HISS run on HfZrO4 (Pc), La on Zr's site next to a vacancy of O, on the O site with 1 Hf + 2 Zr neighbours at a mean 2.11 Å, net spin 0 μB at charge -1 and 1 μB at charge -2 (remark: one charge is never the lowest (negative U); such values missed their lab check) finished: vertical photoionization energy (electron release from charge -2) = 1.44 eV